Simulation summary

The (101) surface of Ba6Al2O8(O2) (I4/m) was studied in r2SCAN meta-GGA, where its ionisation energy equals 3.90 eV.
Within r2SCAN meta-GGA, a (010) slab of BaMgF₄ (barium magnesium tetrafluoride) (Cmc2₁) is found to have an ionisation energy of 8.52 eV.
A (011) slab of K₂Te₃ (dipotassium tritelluride) (Pnma) was studied in r2SCAN+rVV10, where its ionisation energy equals 3.89 eV.
Within r2SCAN meta-GGA, Cu₂NaNbS₄(010) surface (Ama2) is found to have an ionisation energy of 5.22 eV.
Within r2SCAN+rVV10, Cl₄Cs₆O(11-20) surface (R-3c) is found to have an ionisation energy of 3.26 eV.
The (010) surface of Ba3In2(PO4)4 (P21/c) was studied in r2SCAN meta-GGA, where its ionisation energy equals 6.21 eV.
Within r2SCAN+rVV10, the (001) surface of Ca2Ge (Pnma) is found to have an ionisation energy of 2.72 eV.
Within r2SCAN+rVV10, the (011) surface of K2SnO2 (P-1) is found to have an ionisation energy of 3.33 eV.
The (10-10) surface of Mg2Mn3O8 (P63mc) was studied in r2SCAN meta-GGA, where its ionisation energy equals 6.67 eV.
GeS₄Si(100) surface (I-4) was studied in r2SCAN meta-GGA, where its ionisation energy equals 6.31 eV.
Within r2SCAN meta-GGA, FO₇Sb₃(110) surface (Cmmm) is found to have an ionisation energy of 8.19 eV.
O₄PbTi(010) surface (P2/c) was studied in r2SCAN meta-GGA, where its ionisation energy equals 7.26 eV.
Within r2SCAN meta-GGA, the (010) surface of Sn4(C2O4)(PO4)2 (P21/c) is found to have an ionisation energy of 6.27 eV.
Within r2SCAN meta-GGA, BaCu₃O₄(001) surface (Cmmm) is found to have an ionisation energy of 2.05 eV.
FInO₃Te(010) surface (P2₁/m) was studied in r2SCAN meta-GGA, where its ionisation energy equals 7.25 eV.
The (100) surface of Au3F8 (P21/c) was studied in r2SCAN+rVV10, where its ionisation energy equals 8.20 eV.